At the ωB97M-V//PBE0-D3(BJ) level, the gas-phase reaction BH2Ph → BH + C6H6 (remark: not checked against measurements) shows a single-step enthalpy barrier at 298 K of 415.2 kJ/mol, a GTS − G_reactants at 298 K and 1 bar, single step of 410 kJ/mol, a GTS − G_reactants at 500 K and 1 bar, single step of 407 kJ/mol and a GTS − G_reactants at 700 K and 1 bar, single step of 404 kJ/mol.
According to rev-vdW-DF2, adsorbed TiHBr₃ + adsorbed H → adsorbed TiBr₃ + adsorbed H₂ on Al-terminated Al₃Ti(110) (remark: this method missed its lab check; the saddle is only one stage's, and another may be higher; DFT didn't follow the whole path) has an energy barrier measured from the isolated adsorbed reactants of 0.89 eV.
At the DD-PBE0 on HSE06 geometries level, a pair made of arsenic at the silicon position and germanium at the silicon position in quartz (silicon(IV) oxide) (P3₂21, #154) (charge 0, spin 1/2, about C1 symmetry, nucleus: Ge with 4 O at 1.71 to 1.75 Å, part of the defect, 3.0 Å from the atom with the most spin) (remark: this charge is never the stable one) shows an e²qQ/h of ⁷³Ge of -11.9 MHz and a spin-up minus spin-down electron count in the atom's Voronoi cell of -0.004 electrons.
According to DFT (r2SCAN), an O vacancy with added H and OH near the interface of amorphous SiO2 on amorphous InGaZnO4 (model 2) (5.7 Å into the amorphous SiO2 from interface 1) (remark: one site in one model; this method missed its lab check) has a d(O-H), q = 0 of 0.962 Å, an O-H stretch harmonic vibrational frequency in the 0 charge state of 3816 cm⁻¹, an anharmonic O–H stretching frequency, charge state 0 of 3647 cm⁻¹, a harmonic O–²H stretching frequency, charge state 0 of 2778 cm⁻¹ and an anharmonic O-D stretch wavenumber at charge state 0 of 2688 cm⁻¹.
According to r²SCAN+rVV10, a V atom substituting for Mo in a free-standing 2H-MoS₂ monolayer at +4% biaxial strain (remark: such values missed their lab check) has a (0/1-) charge transition level above the VBM of 0.47 eV, a (0/1-) charge transition level below the CBM of 0.41 eV and a Fermi-level position of the 0/-1 charge-state transition, with the vacuum level as zero of -5.43 eV.
At the ωB97M-V//ωB97X-D3(BJ) level, the gas-phase abstraction reaction of MoF₅ with CH₃ to give MoF₄ and CH₃F (remark: this method missed its lab check on activation energies) shows an enthalpy barrier at 298 K with respect to the free reactants on the triplet potential energy surface of 36.2 kJ/mol.
According to PBEsol ΔSCF on r²SCAN+rVV10 geometries, a Cl atom (in Cl3Si; bonded to Si; one of 2 alike) of reacted SiCl4 (split into Cl3Si (on N and Si) and Cl (on Si)) on bare β-Si₃N₄ (0001) surface (coverage 0.67 per nm²) (remark: not checked against measurements; the surface is metastable, as it has a lower form; other products may be lower) has a Cl 2p3/2 core-electron binding energy shift (ΔCEBE) relative to Cl bound to Si in an isolated SiCl₄ molecule of -1.08 eV.
According to scalar-relativistic MP2, the H + Au system (two neutral atoms in free space) (lowest electronic state found, relative to the separate atoms) (remark: not checked against measurements) has a two-body interaction energy at 0.3 Å separation of 523.8 eV, a two-body interaction energy at 0.35 Å separation of 360.4 eV, a two-body interaction energy at 0.4 Å separation of 254.2 eV, a two-body interaction energy at 0.45 Å separation of 182.0 eV, a two-body interaction energy at 0.5 Å separation of 131.8 eV and a two-body interaction energy at 0.6 Å separation of 70.70 eV.
At the rev-vdW-DF2 level, the reaction RuH2(PF3)4(g) + SiH3CH3(g) → RuSi(s) + 4 PF3(g) + 2 H2(g) + CH4(g) (remark: this method missed its lab check, putting depositions too far uphill) shows an electronic energy of reaction of 0.49 eV, a thermodynamic driving force as ΔG of reaction at 200 °C, each gas at 1 bar of -3.10 eV, a thermodynamic driving force as ΔG of reaction at 300 °C, each gas at 1 bar of -3.79 eV and a thermodynamic driving force as ΔG of reaction at 400 °C, each gas at 1 bar of -4.47 eV.
According to transition-state theory on r²SCAN+rVV10, the reaction RuCp2 → C10H9Ru* + H* (by C-H scission; RuCp2 = bis(cyclopentadienyl)ruthenium) at a full inhibitor layer of pyridine (bound by pyridine → pyridine*; 2.5 per nm²) on bare Ru(0001) surface (1.57 nm² cell, gas at 10 Pa) (remark: not checked against measurements; the inhibitors move aside, over an unknown barrier; with estimated vibrations) has an activation energy for reaction out of the adsorbed state from the Arrhenius equation at 250 °C of 1.04 eV, a log10 of the attempt frequency for reaction from the adsorbed state in s⁻¹ at 250 °C of 12.1, a lg(k/s⁻¹) for the reaction starting from the adsorbed state, 250 °C of 2.1, a log10 of the backward rate constant (s⁻¹) at 250 °C of 4.6 and a log10 of the probability of reaction per gas-surface collision at 250 °C of -7.5.
At the HSE06 on r²SCAN geometries level, a Ga atom (bonded to 4 O; 3.66 Å from the defect) at an O vacancy holding one H (charge +1; as H on metal; the missing O was bonded to 1 In and 3 Zn; nearest metals Zn at 1.8 Å, Zn at 2.0 Å, In at 2.2 Å, Zn at 2.6 Å and Ga at 3.3 Å) in amorphous form of InGaZnO₄ (remark: such values missed their lab check; a learned potential made the glass) shows a nuclear quadrupole coupling constant C_Q of ⁷¹Ga of 11.6 MHz.
According to LDA on r²SCAN+rVV10 geometries, a shorted capacitor of wurtzite Al0.67Sc0.33N (0001) between Ti-ended TiN(111) electrodes (8 cation planes thick, ordered alloy with zigzag chains of the rarer cation, at +1% biaxial strain, rock-salt TiN strained to fit the film, abrupt single-domain model) (remark: the same calculation in HSE06 missed its lab check) has a Φn (P pointing away from the interface) of 0.42 eV, a φBn at the interface where P points from the film into the electrode of 1.33 eV, a hole Schottky barrier height with polarization pointing away from the interface of 2.34 eV and a hole Schottky barrier height with polarization pointing toward the interface of 1.44 eV.